Calculated properties

BLYP gives WMoB (P3m1) an average DOS within approximately ±0.4 eV of the Fermi level of 0.412 states/eV per atom. PBEsol gives the (100) surface plane of LaMnAs (P4/nmm) (d_slab = 8.0 Å) a total magnetic moment per atom of 0.5 Bohr magnetons per atom. PBE gives VCoSi (F-43m) (remark: doubtful) a static dielectric constant ε0 of 44. LDA predicts that a neutral Al vacancy in a sheet of AlN (32-atom cell) has a total spin magnetic moment of the cell of 3 μB and a maximum site-projected spin moment of 0.309 μB. PET-MAD-S 1.6 (machine-learned potential) gives NbSi3C4 (R3m) a formation enthalpy of -0.2 eV atom⁻¹. PBE predicts that the (010) surface plane of Cu3In2AlO6 (C2/m) (d_slab = 14.4 Å) has a valence band maximum below the vacuum level of 4.2 eV. revPBE predicts that ruthenium-site platinum in 6H-perovskite LiBa3Ru2O9 (1 of 4 replaced) (remark: not the ground state; doubtful) has an average DOS within approximately ±0.4 eV of the Fermi level of 0.421 states/eV per atom and a spin polarization around the Fermi energy of 49.44 %. PBE predicts that a sheet of WV2MoO10 (P-4) (1 ML) has a total magnetic moment per atom of 0.1 Bohr magnetons per atom.